Simulation summary

With r2SCAN, we obtain for CsPb2GaF8 in P-1 a hole effective mass along a direction 9° from [01−1] of 2.9 m_0, a hole effective mass along a direction 22° from [011] of 3.5 m_0 and a hole effective mass at 11° from the a* axis of 16 m_0.

Calculations on C4H2N2O4 in P2_12_12_1 with r²SCAN+rVV10 yield a m_h* (∥ c) of 3.4 m_0, a hole mass along the a-axis of 5.8 m_0 and an effective hole mass parallel to b of 8.1 m_0.

With r2SCAN, we obtain for GdInTeO6 in P312 a hole effective mass in the ab plane of 7.6 m_0 and a m_h* (∥ c) of 5.8 m_0.

Calculations on Na4SrSi3O9 in R32 with r2SCAN yield a hole effective mass in the ab plane of 15 m_0 and a m_h* (∥ c) of 7.6 m_0.